Simulation summary

Within LAK on r²SCAN geometries, an O atom (bonded to 1 In and 2 Ga; 2.98 Å from the defect) at an O vacancy (charge +2; the missing O was bonded to 2 In and 1 Ga; nearest metals Ga at 2.1 Å, In at 2.2 Å, In at 2.4 Å, Ga at 2.9 Å and Ga at 3.4 Å) in a-In-Ga-O (cation ratio In:Ga = 1:2) (remark: such values missed their lab check; a learned potential made the glass) is found to have a quadrupole coupling C_Q of ¹⁷O of 5.82 MHz.
CH3 adsorbed on Ni-terminated δ-Ni2Si(100) (axes b < a < c) precovered with 2.9 CH2CHCH2 per nm² (1.05 nm² cell) was studied in RPBE//rev-vdW-DF2 (remark: the same calculation in rev-vdW-DF2 missed its lab check on clean surfaces), where its adsorption energy (negative if bound) equals -1.33 eV and its change in adsorption energy from the clean surface (positive if weaker) equals 0.31 eV.
Within DD-r²SCAN, Hf on Al's site next to a vacancy of Al in α-Al2O3 [R-3c] (in its lowest form at each charge) (remark: not checked against measurements) is found to have a relaxation volume (charge -2, Fermi level at the valence band top) of 13.7 Å³, a relaxation volume (charge -2, Fermi level at the conduction band bottom) of -2.4 Å³, a slope of the formation energy with tensile biaxial strain in the (001) plane (charge -2, Fermi level at the valence band top) of -418 meV/%, a slope of the formation energy with tensile strain under uniaxial stress along [100] (charge -2, Fermi level at the valence band top, minimum over orientations) of -179 meV/% and a slope of the formation energy with tensile strain under uniaxial stress along [100] (charge -2, Fermi level at the valence band top, maximum over orientations) of -93 meV/%.
Cr on B's site in cubic BAs [F-43m] (in its lowest form at each charge) was studied in DD-r²SCAN (remark: not checked against measurements), where its lowest principal value of the elastic dipole (positive if it expands the crystal) (charge 0) equals 9.7 eV, its middle principal value of the elastic dipole (positive if it expands the crystal) (charge 0) equals 10.7 eV and its highest principal value of the elastic dipole (positive if it expands the crystal) (charge 0) equals 23.1 eV.
the reaction SiCl4* → SiCl3* + Cl* on Si-terminated IrSi(011) (axes b < a < c) precovered with 19.1 Ir per nm² (1.57 nm² cell) was studied in rev-vdW-DF2, where its Cl-Si distance in the transition state (breaking bond) equals 2.15 Å, its magnitude of the transition state's imaginary frequency (rigid slab) equals 89 cm-1, its net Bader charge on the adsorbate in the transition state equals 0.02 e and its zero-point correction to the forward barrier equals -0.02 eV.
A surface O atom (bonded to 2 Si, and to Ta of the adsorbate; 0.3 Å below the adsorbate-free surface's top heavy atom) beside intact adsorbed Ta(NMe2)5 on dried amorphous SiO2, with strained, exposed Si and 1.4 free OH per nm² (coverage 0.69 per nm²) was studied in r²SCAN on r²SCAN+rVV10 geometries (remark: one small patch, and a learned potential made the glass; the surface is metastable, as it has a lower form; at best metastable, as a reacted form is lower), where its Bader charge of O (ground state) equals -1.54 e and its Bader charge of O (with the core hole, counting its charge) equals -0.92 e.
Within PBEsol ΔSCF on r²SCAN geometries, a chlorine-on-oxygen substitution complexed with a lanthanum-on-zirconium substitution (Cl$_{O}$–La$_{Zr}$) in m-ZrO$_{2}$ (charge +2, on the O site with 3 Zr at 2.05 to 2.16 Å, atom: Zr with 6 O at 2.01 to 2.22 Å and 1 Cl at 2.51 Å, 2.4 Å from the defect) (remark: such values missed their lab check, which had only other elements) is found to have a core-level Zr 3d binding-energy shift (relative to the perfect crystal) of 0.53 eV.
Within r²SCAN with semicore states, a Ga atom (bonded to 4 O at 1.83 to 1.86 Å) in amorphous mixed oxide of indium, gallium and zinc in the atomic proportions 1:3:2 (sample 8, generated by quenching, no defect introduced) (remark: such values missed their lab check; a learned potential made the glass) is found to have a quadrupole coupling C_Q of ⁷¹Ga of 11.8 MHz.